[DFT (r2SCAN)] CaPtAgGe2 (I-4m2): lowest ω_opt(Γ) (< 0 if imaginary) = 42.81 cm⁻¹